First-principles data

TaB in Cmcm, partner: GaN(10-10) by r²SCAN+rVV10 → r2SCAN+rVV10 work of adhesion to GaN(101̄0) 3.47 J/m²
CrB-type ScSi in Cmcm, partner: GaN(10-10), face: (1 1 1) by r²SCAN+rVV10 → r2SCAN+rVV10 work of adhesion to GaN(101̄0) 1.88 J/m², W_ad/W_coh with GaN(101̄0) (r²SCAN+rVV10) 0.64, γ_int with GaN(101̄0) (r2SCAN+rVV10) 1.68 J/m²
β-MoB, partner: GaN(10-10), face: (0 2 1) by r²SCAN+rVV10 → r2SCAN+rVV10 work of adhesion to GaN(101̄0) 2.84 J/m², W_ad/W_coh with GaN(101̄0) (r²SCAN+rVV10) 0.39, γ_int with GaN(101̄0) (r2SCAN+rVV10) 2.88 J/m²
beta-ZrSi by r²SCAN+rVV10 → r2SCAN+rVV10 work of adhesion to GaN(101̄0) 2.10 J/m², γ_int with GaN(101̄0) (r2SCAN+rVV10) 1.81 J/m², W_ad/W_coh with GaN(101̄0) (r²SCAN+rVV10) 0.58